Simulation summary

[r²SCAN] Ni2Ga3 (P-3m1), (0001) surface, 14.8 Å film (remark: doubtful: it includes the strain energy of another functional's geometry): E_surf = 1.63 J/m^2
[LDA] (112̄0)-oriented h-ScN surface (P6₃/mmc), 9.2 Å thick film: EA = 2.37 eV